Calculated properties

PBEsol gives monoclinic ordered Sr₂Zn₀.₅Cd₀.₅O₃ (C2/m, #12) (remark: doubtful: the cell and its end members may not have kept one structure) an energy of mixing from Sr2ZnO3 and Sr2CdO3 in the Immm structure of -2.117 meV/atom.